PET-OMat-S (machine-learned potential) run on BaAu3Si [I4mm], (100) surface, 9.3 Å film finished: γ_surf = 0.56 J/m^2
HSE12 run on Li2IrSi3 (10-10) [P63/mmc], thickness t = 8.6 Å (remark: doubtful: it includes the strain energy of another functional's geometry) finished: γ_surf = 1.04 J/m^2
DFT-r2SCAN run on Ca4PdAu2Ag (11-20) [R-3m], thickness t = 10.1 Å finished: γ_surf = 0.67 J/m^2
DFT-HSE06 run on NiCu2Zn3 (10-10) [P-3m1], thickness t = 3.5 Å (remark: doubtful: it includes the strain energy of another functional's geometry) finished: γ_surf = 1.33 J/m^2
HISS run on Zr2Sn (101) [I4/mcm], thickness t = 4.4 Å (remark: doubtful: it includes the strain energy of another functional's geometry) finished: γ_surf = 1.67 J/m^2
DFT-PBEsol run on Ag2TlAsS4 (010) [I222], thickness t = 13.6 Å finished: γ_surf = 0.16 J/m^2
DFT-PBEsol run on HfZr3N4 (110) [P4/mmm], thickness t = 11.4 Å finished: γ_surf = 1.60 J/m^2
WC run on Mg3La2Zn3 (11-20) [R3m], thickness t = 5.0 Å (remark: doubtful: it includes the strain energy of another functional's geometry) finished: γ_surf = 1.15 J/m^2
DFT-HSE06 run on Co3AuSn2 (10-10) [P-3m1], thickness t = 7.5 Å (remark: doubtful: it includes the strain energy of another functional's geometry) finished: γ_surf = 0.34 J/m^2
DFT-HSE06 run on YPd5Al2 (100) [I4/mmm], thickness t = 8.2 Å (remark: doubtful: it includes the strain energy of another functional's geometry) finished: γ_surf = 1.57 J/m^2
DFT-PBEsol run on La3Ag2Zn [P4/mmm], (110) surface, 10.6 Å film finished: γ_surf = 0.87 J/m^2
DFT-HSE06 run on Zn2In2O5 (11-20) [R3m], thickness t = 5.2 Å finished: γ_surf = 0.99 J/m^2
bond-order (force field) run on Cd3Se2Te (010) [Fdd2], thickness t = 13.2 Å finished: γ_surf = 0.66 J/m^2
DFT-PBEsol run on lead dioxide (001) [Pnnm], thickness t = 8.5 Å finished: γ_surf = 1.32 J/m^2
PET-OMat-S (machine-learned potential) run on Fe4Co4Ni5 [I4/m], (100) surface, 8.9 Å film finished: γ_surf = 2.58 J/m^2
DFT-r2SCAN run on In2AlF6 [C2/m], (010) surface, 7.2 Å film finished: γ_surf = 0.26 J/m^2
DFT-PBEsol run on Cu2HgGeSSe3 (010) [Cm], thickness t = 4.0 Å finished: γ_surf = 0.42 J/m^2
DFT (LDA) run on 3R-calcium digermanide (11-20) [R-3m], thickness t = 9.9 Å (remark: doubtful: it includes the strain energy of another functional's geometry) finished: γ_surf = 1.07 J/m^2
HSE12s run on Ca2MgIn6 (10-10) [P-3m1], thickness t = 11.1 Å (remark: doubtful: it includes the strain energy of another functional's geometry) finished: γ_surf = 0.52 J/m^2
DFT-PBEsol run on TiVFeCo [F-43m], (110) surface, 4.1 Å film finished: γ_surf = 2.27 J/m^2
DFT-HSE06 run on YbCu2Si2 (100) [I4/mmm], thickness t = 3.9 Å (remark: doubtful: it includes the strain energy of another functional's geometry) finished: γ_surf = 1.37 J/m^2
DFT-r2SCAN run on Hf4IrAu [P4/mmm], (110) surface, 6.8 Å film finished: γ_surf = 1.97 J/m^2
DFT-r2SCAN run on MgTaIrZn (110) [F-43m], thickness t = 8.9 Å finished: γ_surf = 1.86 J/m^2
PET-MAD-S 1.6 (machine-learned potential) run on Al3BN2P2 [P3m1], (11-20) surface, 8.2 Å film finished: γ_surf = 0.71 J/m^2
SevenNet-l3i5 (machine-learned potential) run on RuCo2Ni (11-20) [P-6m2], thickness t = 7.7 Å finished: γ_surf = 2.33 J/m^2
DFT (LDA) run on yttrium hexaboride (110) [Pm-3m], thickness t = 11.5 Å (remark: doubtful: it includes the strain energy of another functional's geometry) finished: γ_surf = 3.16 J/m^2
DFT-r2SCAN run on LaYNi2Ge4 (110) [Amm2], thickness t = 4.4 Å finished: γ_surf = 1.28 J/m^2
TM run on thortveitite-type Sc2Ge2O7 [C2/m], (110) surface, 10.3 Å film (remark: doubtful: it includes the strain energy of another functional's geometry) finished: γ_surf = 1.04 J/m^2
MACE-MPA-0 (machine-learned potential) run on CoPd2 (100) [C2/m], thickness t = 9.7 Å finished: γ_surf = 1.74 J/m^2
DFT-PBEsol run on Mg3Y3PtPd2 (10-10) [P-62m], thickness t = 19.0 Å finished: γ_surf = 1.25 J/m^2
DFT-r2SCAN run on YCoGa (10-10) [P-62m], thickness t = 11.9 Å finished: γ_surf = 1.60 J/m^2
DFT-PBEsol run on D019 WIr3 (0001) [P63/mmc], thickness t = 4.4 Å finished: γ_surf = 2.90 J/m^2